HgB4N4 (space group P-6m2) was studied in r²SCAN, where its volume per atom equals 11.5 Å3/atom.